Computed values

Q: What does r2SCAN meta-GGA give for Sr2HfNiO6 (P4/mmm) (-1.5% biaxial strain in the (110) plane)?
A: The net magnetic moment is 0.00 μB/atom.

Task: estimate the r2SCAN meta-GGA result for SnGe₅Se₅Te (No. 156).
Answer: lattice constant a 4.011 Å, lattice constant c 21.60 Å, density 5.541 g/cm³ and mean distance to the nearest neighbour 2.696 Å

Q: What does r2SCAN meta-GGA give for Rb₂NiF₅ (No. 123) (opposite spins on successive (110) layers)?
A: The net magnetic moment is 0.00 μB/atom.

Q: What does GW (G₀W₀@r2SCAN) give for C₁₀H₆B₂F₄N₄ (No. 12)?
A: The theoretical smallest direct gap is 6.765 eV.